Calculated properties

Mn2Pt2Ni3 in Cmmm / GGA-PBEsol / formation energy from the elements -0.01 eV/atom
Cu$_2$PtNiAl$_4$ intermetallic in Imma, No. 74 / GGA-PBEsol / formation energy from the elements -0.54 eV/atom
Ga5N2PSb2 in R3m / PET-MAD-S 1.6 (machine-learned potential) / formation energy from the elements -0.01 eV/atom
C$_{18}$H$_{10}$O$_4$ in P$\bar{1}$, No. 2 / r²SCAN+D3(BJ) / formation energy from the elements -0.24 eV/atom
La$_4$Pt$_3$Au intermetallic in Pmm2, No. 25 / DFT-LDA / formation energy from the elements -1.03 eV/atom
tungsten titanium molybdenum selenide W$_2$TiMoSe$_8$ in P3m1, No. 156 / rev-vdW-DF2 / formation energy from the elements -0.69 eV/atom
Ca4Pd3Zn in Pmm2 / SevenNet-0 (machine-learned potential) / formation energy from the elements -0.60 eV/atom
La2Ag2AlInGa4 in Pmm2 / r2SCAN meta-GGA / formation energy from the elements -0.52 eV/atom
gallium selenide Ga$_2$Se$_3$ in Pnma, No. 62 / mBEEF (remark: doubtful: it includes the strain energy of another functional's geometry) / formation energy from the elements -0.52 eV/atom [experimental value: Ga2Se3 (cubic, F-43m): formation enthalpy = -408.8 kJ/mol (298 K)]
ScOs$_2$ intermetallic in Fd$\bar{3}$m, No. 227 / HSE06 hybrid DFT / formation energy from the elements -0.32 eV/atom
Y4AlBi5 in I4/m, no. 87 / BEEF-vdW (remark: doubtful: it includes the strain energy of another functional's geometry) / formation energy from the elements -0.53 eV/atom
antiperovskite TlY$_3$C in Pm$\bar{3}$m, No. 221 / rSCAN (remark: doubtful: it includes the strain energy of another functional's geometry) / formation energy from the elements -0.69 eV/atom